Computed values

Calculations on a Ga atom (with a share of the trapped electrons; neighbours O at 1.83, 1.84 and 1.91 Å; nearest metal Ga at 2.45 Å; 1.44 Å from the defect) at an O vacancy (charge 0; the missing O was bonded to 1 In and 2 Ga; nearest metals Ga at 1.4 Å, Ga at 1.5 Å, In at 2.3 Å, In at 3.3 Å and In at 3.7 Å) in amorphous InGaZnO4 generated with a cooling rate of 270 K/ps with r2SCAN (remark: a learned potential made the glass; includes a lasting rearrangement of the glass) yield a change in s-orbital occupation in the atomic sphere relative to the same atom in the defect-free structure of 0.06.